First-principles data

MoP (P-6m2, No. 187) by r2SCAN => phonon free energy Fph(50 K) 54 meV atom⁻¹, phonon free energy Fph(100 K) 53 meV atom⁻¹, phonon free energy Fph(200 K) 44 meV atom⁻¹, phonon free energy Fph(298 K) 27 meV atom⁻¹, phonon free energy Fph(600 K) -65 meV atom⁻¹, phonon free energy Fph(1000 K) -243 meV atom⁻¹
Ta5Al3C (P6_3/mcm, No. 193) by r2SCAN => a-axis plasma energy 2.5 eV, ħω_p,c 3.7 eV
LaYSe3 (Pnma, No. 62) by r²SCAN+rVV10 (remark: without LO-TO splitting) => highest-frequency Γ mode without LO–TO splitting 228 cm-1
NaBaScSi2O7 (P21/m), electrons by r²SCAN with spin–orbit coupling => thermoelectric power at room temperature and a carrier density of 1e+18 cm⁻³ -420 μV/K, thermoelectric power at room temperature and a carrier density of 1e+19 cm⁻³ -229 μV/K, thermoelectric power at room temperature and a carrier density of 1e+20 cm⁻³ -76 μV/K, thermoelectric power at room temperature and a carrier density of 1e+21 cm⁻³ -52 μV/K
Ca5Si2O8(SO4) (Pnma) by HSE06 => electronic dielectric constant 2.67, refraction index 1.63, linear birefringence 0.005, reflectivity below the band gap 0.058, optical polarizability 22.8 Å³ per formula unit [measured: refractive index = 1.64 (silicocarnotite type, at 589 nm, greatest principal value)]
Co3Ga4 (R-3m) by r2SCAN => rms vibrational amplitude of cobalt along a single axis at T = 0 K 0.040 Å, rms vibrational amplitude of gallium along a single axis at T = 0 K 0.040 Å
CaSb2S4 (C2, No. 5) by r²SCAN+rVV10 => spontaneous polarization Ps 14.3 μC/cm², switching energy barrier ΔE (upper limit) 13.4 meV atom⁻¹, upper bound on the polar well depth 13.4 meV atom⁻¹, upper bound on the ideal switching field 9.3 MV/cm, energy of the nonpolar reference structure relative to the polar phase 13.4 meV atom⁻¹
Ba3BiN (P6_3/mmc, No. 194) by r²SCAN with spin–orbit coupling (remark: The undoped crystal's own electrons and holes change the coefficient by 10 μV/K or more up to 10¹⁸ per cm³ at 900 K, and the second set's often at heavier doping and lower temperature too. Those values hang on the gap, and on giving electrons and holes the same relaxation time. r2SCAN usually makes a gap too narrow. HSE06 gives these bands a gap of 0.99 eV) => a-axis electrical conductivity per relaxation time σ/τ of the undoped material at 600 K 0.0029 ×10¹⁸ per Ω m s, a-axis electrical conductivity per relaxation time σ/τ of the undoped material at 900 K 0.067 ×10¹⁸ per Ω m s, undoped electrical conductivity over relaxation time along the c axis at 600 K 0.0014 ×10¹⁸ per Ω m s, undoped electrical conductivity over relaxation time along the c axis at 900 K 0.033 ×10¹⁸ per Ω m s
SrCaFe2As2F2 (P4mm) by r²SCAN and PBEsol+U => max. longitudinal piezo coefficient e 0.17 C/m², highest longitudinal piezoelectric charge constant d 1.7 pC/N, max. piezo charge constant d (shear mode) 4.2 pC/N, hydrostatic charge coefficient dh (absolute value) 0.5 pC/N, largest longitudinal open-circuit electric field per unit uniaxial stress 8.8 mV m/N, max. thickness-mode k² 0.1 %
MgHfPd2Bi2 (I-42d), electrons by r²SCAN with spin–orbit coupling (remark: The undoped crystal's own electrons and holes change the coefficient by 10 μV/K or more up to 10¹⁹ per cm³ at 300 K, up to 10²⁰ at 600 K and up to 10²⁰ at 900 K, and the second set's often at heavier doping and lower temperature too. Those values, of which some even have their sign reversed, hang on the overlap, and on giving electrons and holes the same relaxation time. HSE06 gives these bands no gap) => maximum power factor per unit relaxation time (PF/τ) at room temperature 10 ×10¹⁰ W/(m K² s), maximum power factor per unit relaxation time (PF/τ) at 600 K 30 ×10¹⁰ W/(m K² s), maximum power factor per unit relaxation time (PF/τ) at 900 K 47 ×10¹⁰ W/(m K² s)
La2TiO5 (Pnma, No. 62) by r2SCAN => dominant Raman mode frequency 61 cm-1, percentage contribution of the strongest mode to the total integrated Raman intensity 39, Raman efficiency dS/dΩ of the most intense line 950 ×10⁻⁹ per cm per sr, Raman scattering efficiency integrated over the whole spectrum 2400 ×10⁻⁹ per cm per sr, average high-frequency dielectric constant ε∞ 4.24
LaAlTe3 (C2/m, No. 12) by r²SCAN+rVV10 => upper limit of the phonon spectrum 381 cm-1, highest Γ-point LO phonon wavenumber 380 cm-1, average phonon frequency 132 cm-1, Debye temperature from the mean phonon frequency 253 K, width of the largest phonon bandgap 61 cm-1, zero-point energy 24.5 meV atom⁻¹
BaZrTeO6 (P-31c, No. 163) by r2SCAN => volume 16.2 Å³/atom
Ta12MoO33 (C2) by r2SCAN (remark: signs depend on the cell's orientation) => ionic contribution to the electro-optic coefficient r32 -0.13 pm/V, ionic contribution to the electro-optic coefficient r12 0.09 pm/V, ionic contribution to the electro-optic coefficient r41 0.13 pm/V, ionic contribution to the electro-optic coefficient r22 -0.15 pm/V, ionic contribution to the electro-optic coefficient r63 0.13 pm/V, ionic contribution to the electro-optic coefficient r43 0.07 pm/V
Ba2Zn2As3 (C2/m, No. 12) by r²SCAN+rVV10 (remark: may be too low, without LO-TO splitting) => upper limit of the phonon spectrum 238 cm-1
Lu2TiO5 (Pnma, No. 62), calculated at 300 K by r2SCAN => median phonon mean free path for heat conduction 69 nm, κ-weighted median phonon speed 2.8 km/s, κ-weighted median phonon relaxation time 23 ps